Computed values

We ran r²SCAN on the (116) surface of ErHf2Os3 [P4/mmm] and found that its surface energy is 2.71 J/m2.
When the Hf₂N₃Ta₄ (1 1 2) surface [P4₂/mnm, No. 136] is calculated with r²SCAN, the surface energy is 2.50 J/m2.
We ran r²SCAN on the (10-11) surface of PbGe2O6 [P-31m] and found that its surface energy is 1.13 J/m2.
We ran GGA-PBEsol on the ErOs (1 1 1) surface [Pm3̄m, No. 221] and found that its surface energy is 1.33 J/m2.